DFT results

HfWSi2C4 in No. 156, P3m1 order with 10% unlike pairs / LAK (remark: doubtful: it includes the strain energy of another functional's geometry) / formation energy: 0.1 eV/atom
Ir5CoAl4 in P4/mmm, +1% biaxial strain in the (001) plane / DFT-PBEsol / volume: 13 Å³/atom
HfV2SnS8 in No. 10, spins alternating (001) planes / DFT-r2SCAN / density of states within about 0.4 eV of the Fermi level: 0.381 states/eV per atom / largest spin moment on one atom: 1.213 μB
Zr8NiPtGa2 in No. 89 / DFT-PBEsol / lowest optical phonon at the zone centre (negative if imaginary): 80.43 cm⁻¹